Simulation summary

compound	space group	lab value	method	formation energy [eV per atom]
wurtzite LiBr	-	LiBr (NaCl type, Fm-3m): formation enthalpy -83.9 kcal/mol (298 K)	DFT-HSE06	-1.70
Ba6Pd2Ag	P-31m	-	DFT-r2SCAN	-0.35
Li2Ti4O7(OH)	Pc, #7	-	DFT-r2SCAN	-2.79
strontium magnesium cadmium sulfide (SrMg8Cd15S24)	P1, #1	-	r2SCANh	-1.17
intermetallic Li2MgTl	Fm-3m, #225	-	r2SCAN+rVV10	-0.22
Ca16Bi31AsO64	Cm	-	r2SCAN+rVV10	-1.90
ordered Bi12Sn0.5Ge0.5O20	P23, #195	-	r2SCANh	-1.31
CuSbSe	C2/m	-	r2SCAN+rVV10	-0.04